DFT results

rutile GeO2, technetium on the germanium site (Tc_Ge), charge +2, spin 1/2, about D2h symmetry, nucleus: Ge with 6 O at 1.85 to 1.99 Å, 3.5 Å from the atom with the most spin, mean of 4 alike / r²SCAN on HSE06 geometries (remark: the sign means little, as η is near 1) / quadrupole coupling eQVzz/h of ⁷³Ge: -19.6 MHz